Calculated properties

According to DFT-LDA, tetragonal Zr₄N₅(100) (I4/m) (14.4 Å slab) has an electron work function of 2.81 eV.